[r2SCAN + spin-orbit coupling + Boltzmann transport with a constant relaxation time] Ni4W (space group #87), DFT-r2SCAN optimised crystal structure (remark: the same calculation in r2SCAN missed its lab check on Hall coefficients for a constant mean free path): ordinary weak-field Hall coefficient at 295 K (negative if electron-like) (field along a) = 4.33 ×10⁻¹⁰ m³/C, ordinary weak-field Hall coefficient at 295 K (negative if electron-like) (field along c) = 2.40 ×10⁻¹⁰ m³/C, ordinary weak-field Hall coefficient at 295 K (negative if electron-like) (averaged over directions) = 3.69 ×10⁻¹⁰ m³/C
[PBE0-D3(BJ)] gaseous NbBr2: energy of the broken-symmetry doublet relative to the quartet = 56.9 kJ/mol
[ωB97M-V/C-PCM//B3LYP-D4] the aqueous reaction H2O + SnH3(SiH3) → SiH3(OH) + SnH4, undissociated molecules at 1 mol/L in pure water, no explicit solvent (remark: checked against only a few measurements): Gibbs energy of reaction at 25 °C = -63.1 kJ/mol
[r2SCAN+rVV10] antiparallel bilayer of GaSe with its upper layer shifted 5/6 of the cell's long diagonal from AbbA AccA stacking, sites lettered from the bottom, anions in capitals, AbbA BaaB is at 1/3 (remark: not checked against measurements): energy relative to AbbA BaaB stacking = 42.37 meV per unit cell, interlayer spacing between the facing atomic planes = 3.690 Å
[rev-vdW-DF2] RuOF adsorbed on Ru(0001) with an Zn precoverage of 13.8 nm⁻², simulation cell of 1.02 nm² in the surface plane (remark: this method missed its lab check on clean surfaces): adsorption energy (negative if bound) = -5.69 eV, change in adsorption energy from the clean surface (positive if weaker) = -0.72 eV
[rev-vdW-DF2//r2SCAN+rVV10] wurtzite-phase ZnO(0001) ALD starting surface with 5.6 bridging hydroxyls (OH) per nm², reaction OH* + EtSH → SEt* + H2O (surface group's replacement), 1.08 nm² slab cell (remark: not checked against measurements; the polar slab has an unscreened field; the product isn't quite the equation's): reaction energy (from the separated reactants to the separated products) = -0.64 eV, reaction energy (from the separated reactants to the adsorbed products, before desorption) = -1.63 eV, desorption energy of the gaseous product = 0.99 eV
[transition-state theory on ωB97M-V//PBE0-D3(BJ)] the gas-phase reaction SnH3Cl → SnH2 + HCl (remark: not checked against measurements): log10 of the high-pressure rate constant in s⁻¹ (200 °C) = -9.1, log10 of the high-pressure rate constant in s⁻¹ (300 °C) = -5.1, log10 of the high-pressure rate constant in s⁻¹ (400 °C) = -2.2
[r2SCAN molecular dynamics] Si0.5Ge0.5(100)-(2×1), with one H on each dimer atom, then modified (H replaced by F: 1.6 per nm²), recoil ejection of SiF from the surface, kick along the outward normal to the group SiF as a whole, which has 3 Si-Ge bonds to the surface and whose Si lies 1.53 Å below the highest atom, 1.22 nm² cell at 0 K, one trajectory after a recoil of 7.469 eV: gain in potential energy (at 10.3 fs) = 1.07 eV, gain in potential energy (at 20.8 fs) = 2.86 eV, gain in potential energy (at 32.8 fs) = 4.21 eV, gain in potential energy (at 49.3 fs) = 4.74 eV, gain in potential energy (at 65.8 fs) = 4.96 eV, gain in potential energy (at 86.8 fs) = 5.36 eV
[rev-vdW-DF2 on r2SCAN+rVV10 geometries] one Ta atom on suspended single-layer 1H-MoSe2 with one O substituting for Se on the upper side (remark: not checked against measurements; the atom pulls one of the sheet's from its place; a trap on the path costs more to leave; leaving the opening costs more): barrier to pass through the sheet from where it lands (from above) = 0.79 eV, barrier to pass through the sheet from where it lands (from below) = 1.77 eV
[LAK on r2SCAN geometries] amorphous gallium zinc oxide with an atomic Ga:Zn ratio of 2:1, Ga atom (bonded to 4 O; 2.90 Å from the defect) at an O vacancy (charge +2; the missing O was bonded to 1 Ga and 2 Zn; nearest metals Ga at 1.9 Å, Zn at 2.9 Å, Ga at 2.9 Å, Zn at 3.0 Å and Zn at 3.1 Å) (remark: such values missed their lab check; a learned potential made the glass): quadrupole coupling C_Q of ⁷¹Ga = -18.3 MHz
[PBEsol] ZrO2 (polar orthorhombic, No. 29) doped with La and Ta on 12.5% and 12.5% of the cation sites respectively, cell and ions relaxed to zero stress, single Zr24La4Ta4O64 SQS cell, single-domain state, 1 along the long axis, 3 along P measured from the fluorite phase (remark: not checked against measurements; the polar phase is strongly distorted; uncertain, as one strain is very soft; functionals disagree widely): piezoelectric constant d33 = -26.3 pm/V
[harmonic transition-state theory on RPBE//rev-vdW-DF2] elementary step Ta(NH2)F* → Ta(NH2)* + F* on the N-terminated (10-11) surface of ε-phase TaN: log10 of the forward rate constant in s⁻¹ (200 °C) = 1.7, log10 of the forward rate constant in s⁻¹ (300 °C) = 3.5, log10 of the forward rate constant in s⁻¹ (400 °C) = 4.9, log10 of the backward rate constant in s⁻¹ (300 °C, per site at unit coverages) = 7.6
[r2SCAN+rVV10 on rescaled rev-vdW-DF2 geometries] Si-terminated tetragonal WSi2(112) surface with one Si atom at 2.5 Å depth replaced by Mo (remark: the same calculation in rev-vdW-DF2 missed its lab check on pure metals): substitution energy (Mo taken from solid Mo, Si returned to solid Si) = 1.93 eV, segregation energy (from the like site 4.4 Å deep, negative if this site is favored) = -0.33 eV
[one-shot HSE06 on r2SCAN+rVV10 orbitals and geometries] Pbcn ZrO2 (100) slab in vacuum (6 cation layers), indices based on a 5.0 × 5.6 × 5.2 Å unit cell, -1.5% in-plane biaxial strain, no adsorbates (remark: not checked against measurements; the Pbcn crystal isn't quite a minimum; the film left that phase as it relaxed, and what it became depends on the search): excess energy per surface area (mean of both faces, relative to the equally strained crystal) = 1.278 J/m², energy relative to the bulk monoclinic (P21/c) phase without strain = 507.5 meV per cation
[HSE06 on r2SCAN geometries] a-InGaZnO (In:Ga:Zn = 5:1:6), In atom (neighbours O at 2.05, 2.08 and 2.10 Å; H at 2.24 Å; nearest metal In at 2.97 Å; 2.11 Å from the defect) at an O vacancy holding one H (charge 0; as H on metal; the missing O was bonded to 2 In and 2 Zn; nearest metals Zn at 1.9 Å, Zn at 2.1 Å, In at 2.1 Å, In at 2.3 Å and In at 3.7 Å) (remark: not checked against measurements; a learned potential made the glass; this method's Ga and In couplings were 30 to 70% too small in two measured radicals; the isotropic part lacks core polarization; this form is never the stable one in HSE06): isotropic ¹¹⁵In hyperfine coupling = 1245 MHz, principal ¹¹⁵In hyperfine value (smallest in size) = 1178 MHz, principal ¹¹⁵In hyperfine value (middle in size) = 1183 MHz, principal ¹¹⁵In hyperfine value (largest in size) = 1373 MHz
[LDA] 6.25 cat.% La-doped tetragonal ZrO2 (P42/nmc) with 1.56% compensating plus 3.12% uncompensated vacancies on the O sites, relaxed lattice parameters and positions (zero stress), one Zr30La2O61 SQS, no configurational averaging (remark: not checked against measurements): mean optical permittivity = 6.26
[HSE06-D3(BJ)//r2SCAN+rVV10] Cl-covered Ge(001)-2×1, neutral B atom on Ge's site, 1.28 nm² cell (remark: r2SCAN+rVV10 missed its lab check): segregation energy from the ninth atomic layer to the sixth atomic layer (negative if favourable) = -0.01 eV, segregation energy from the ninth atomic layer to the top atomic layer, with that site's Cl gone to the gas as ½ Cl2 (negative if favourable) = 2.10 eV
[RPBE] Cu vacancy on Al/Cu-terminated D513 Cu2Al3(11-20), unreconstructed surface (remark: not checked against measurements; this ideal face wouldn't be stable in equilibrium): effective formation energy (against the bulk, stoichiometric crystal at 300 °C) = 0.44 eV
[scalar-relativistic PBE0] an isolated pair of neutral Be and Au atoms, lowest electronic state found, relative to the separate atoms (remark: not checked against measurements): interaction energy (0.15 Å apart) = 9144.1 eV, interaction energy (0.2 Å apart) = 5056.9 eV, interaction energy (0.25 Å apart) = 3108.7 eV, interaction energy (0.3 Å apart) = 2047.8 eV, interaction energy (0.35 Å apart) = 1398.6 eV, interaction energy (0.4 Å apart) = 978.7 eV
[rev-vdW-DF2] subsurface P interstitial in W(110), 1.8 P atoms/nm², lowest-energy site 2.15–4.3 Å below the surface: largest displacement of a host atom = 0.54 Å, strain energy of the host lattice = 4.77 eV
[ωB97M-V//r2SCAN+rVV10] amorphous Ta2O5 with 4.7 OH/nm², reaction C4H12NSi* + H2O → C4H13NOSi + H* at a full inhibitor layer of bis(dimethylamino)dimethylsilane (bound by SiMe2(NMe2)2 + H* → SiC4H12N* + C2H7N; 3.1 per nm²), lateral cell area: 1.27 nm² (remark: r2SCAN+rVV10 missed its lab check on layers' densities and losses; a higher saddle may lie on the way; one patch of a glass that a learned potential made; the slab has a lower form): activation barrier (from the adsorbed state) = 1.76 eV, transition-state energy (relative to the separated reactants) = 0.99 eV
[r2SCAN] amorphous InGaZnO4 quenched at 270 K/ps, In atom (neighbours O at 2.07, 2.12, 2.14 and 2.16 Å; nearest metal Zn at 2.96 Å; 2.42 Å from the defect) at an O vacancy (charge +1; the missing O was bonded to 1 In, 1 Ga and 2 Zn; nearest metals Ga at 1.7 Å, In at 2.4 Å, Zn at 2.4 Å, Zn at 2.9 Å and Zn at 3.4 Å) (remark: not checked against measurements; a learned potential made the glass; the structure isn't a minimum in HSE06; this method's Ga and In couplings were 30 to 70% too small in two measured radicals; the isotropic part lacks core polarization; this form is never the stable one in HSE06): isotropic ¹¹⁵In hyperfine coupling = 315 MHz, principal ¹¹⁵In hyperfine value (smallest in size) = 294 MHz, principal ¹¹⁵In hyperfine value (middle in size) = 296 MHz, principal ¹¹⁵In hyperfine value (largest in size) = 355 MHz
[PBE0-D3(BJ) on r2SCAN+rVV10 geometries] amorphous SiBCN containing 8 atomic percent hydrogen (modeled as Si28B24N54C8H10), one CO2 molecule (remark: not checked against measurements; the glass is a bond-switching model; for the intact gas, which may also react with the glass): solution energy at the lowest site (from the free gas, negative if bound, median over 5 cells) = -0.51 eV
[r2SCAN + a Boltzmann size-effect model] B2 RuGa (space group Pm-3m), (111) top surface, current along [10-1], single crystal with fully diffuse surfaces (remark: not checked against measurements; its bulk resistivity comes from a calculation that missed its lab check): square-wire resistivity at 295 K (5 nm wide) = 22.1 μΩ cm, square-wire resistivity at 295 K (10 nm wide) = 16.0 μΩ cm, square-wire resistivity at 295 K (20 nm wide) = 13.0 μΩ cm
[r2SCAN ΔSCF on r2SCAN+rVV10 geometries] (101) face of alpha-cristobalite SiO2 carrying 4.9 hydroxyls per square nanometre as single silanols, Al atom (in AlCl; bonded to Cl, and to 2 O and Si of the surface) of reacted AlCl (turned into AlClHO (with OH from the slab, on O and Si)), surface coverage 0.61 nm⁻² (remark: not checked against measurements; other products may be lower): core-level Al 2p3/2 binding-energy shift (relative to Al bonded to Cl in gaseous aluminium monochloride) = -1.76 eV, initial-state part of the Al 2p3/2 shift (relative to Al bonded to Cl in gaseous aluminium monochloride) = -0.17 eV, final-state (screening) part of the Al 2p3/2 shift (relative to Al bonded to Cl in gaseous aluminium monochloride) = -1.59 eV
[binary-encounter-Bethe (BEB) theory on Hartree-Fock orbitals with an ωB97M-V threshold] gaseous SiH(OH)3, name: trihydroxysilane (remark: not checked against measurements; its ionization threshold is unsure): total electron-impact ionization cross section at 100 eV = 7.86 Å², total electron-impact ionization cross section at 200 eV = 6.70 Å², total electron-impact ionization cross section at 500 eV = 4.15 Å², total electron-impact ionization cross section at 1000 eV = 2.57 Å²
[LC-ωPBE-D3(BJ)/SMD//B3LYP-D4 with no outer waters] the aqueous conversion of [Co(CO3)(H2O)4] (distorted octahedral, quartet, ligand bound by 2 O) to [Co(CO3)(H2O)5] (octahedral, quartet, ligand bound by 1 O), balanced by liquid water; ligand, in any protonation state: carbonate (remark: not checked against measurements): standard Gibbs energy change at 25 °C = 16.6 kJ/mol
[rev-vdW-DF2] reaction Ru(tmm)(CO)3* → Ru(CH2C(CH)CH2)(CO)3* + H* on Al-terminated RuAl(100) precovered with 1.9 tmm per nm², 1.61 nm² cell, tmm: trimethylenemethane: C-H distance in the transition state (breaking bond) = 1.41 Å, magnitude of the transition state's imaginary frequency (rigid slab) = 1041 cm-1, net Bader charge on the adsorbate in the transition state = -2.31 e, zero-point correction to the forward barrier = -0.20 eV
[PBEsol] ZrO2:Mg (Pca2₁, 3.12% cation-site substitution, 1.56% of O sites vacant for charge balance), (001) thin film under +2% epitaxial strain, equal biaxial, one Zr31MgO63 SQS supercell, single-domain, Cartesian 1 along the longest lattice vector of the polar cell, 3 along +P with fluorite as the zero of polarization (remark: not checked against measurements): elastic constant C44 = 71 GPa, elastic constant C55 = 58 GPa, elastic constant C66 = 89 GPa
[rev-vdW-DF2] the reaction TaCl* → Ta* + Cl* on Al-terminated Al3Ta(110) (remark: this method missed its lab check): activation barrier from the adsorbed reactant = 0.92 eV
[PBEsol] wurtzite GaN with Y on 8.33% of the cation sites, (0001) film at +2% biaxial strain, one quasi-random Ga44Y4N48 cell (remark: not checked against measurements): static permittivity perpendicular to c (at fixed strain) = 11.37, static permittivity along c (at fixed strain) = 12.85
[r2SCAN] 3C-silicon carbide, migration of the P interstitial, path: the lowest for long-range travel, charge +1 (remark: a change of spin could lower the barrier; a rival form or path lies close; not checked against measurements): migration volume (positive if pressure raises the barrier) = -6.1 Å³, slope of the migration barrier with tensile biaxial strain in the (001) plane (minimum over orientations) = 59 meV/%, slope of the migration barrier with tensile biaxial strain in the (001) plane (maximum over orientations) = 163 meV/%, slope of the migration barrier with tensile strain under uniaxial stress along [110] (minimum over orientations) = -39 meV/%, slope of the migration barrier with tensile strain under uniaxial stress along [110] (maximum over orientations) = 161 meV/%